First-principles data

NbRhGa [P63/mmc]
functional: r2SCAN meta-GGA
NN Rh–Ga separation: 2.57 Å
first-neighbor distance r(Nb–Nb): 2.63 Å

RbKCaCl$_4$ [I4mm, No. 107]
functional: r2SCAN+rVV10
NN Ca–Cl separation: 2.64 Å
NN K–Cl separation: 3.07 Å
NN Rb–Cl separation: 3.12 Å

Ca$_2$MgZn$_{16}$ [R3m, No. 160]
functional: r2SCAN meta-GGA
first-neighbor distance r(Zn–Zn): 2.57 Å
NN Mg–Zn separation: 2.70 Å
NN Ca–Zn separation: 2.99 Å

TlBiMnF$_6$ [P$\bar{3}$1c, No. 163]
functional: r2SCAN+U
NN Mn–F separation: 2.13 Å
NN Bi–F separation: 2.28 Å
NN Tl–F separation: 2.81 Å